DFT results

iron tantalum sulfide (FeTa2S6) (Cm) was studied in HSE06+D3, where its Voigt–Reuss–Hill shear modulus equals 24.14 GPa, its VRH Young's modulus equals 61.19 GPa and its isotropic Poisson ratio (VRH) equals 0.268. A substitutional copper impurity at the cobalt site in Mg-La-Co-Al compound MgLaCoAl2 (P4/mmm) (1 in every 8 substituted) was studied in AM05, where its electronic density of states near the Fermi level (within about 0.4 eV) equals 0.440 states/eV per atom.